First-principles data

Hf-site Pt in amorphous Hf41Si11N48, averaged over sites; PBEsol on r2SCAN geometries (remark: not checked against measurements; a learned potential made the glass; some hops differ from the host atom's; some hops don't start from their lowest state; sites were chosen for an easy hop of the host's atom); binding energy to a neighboring Hf vacancy (positive = attractive) -0.96 eV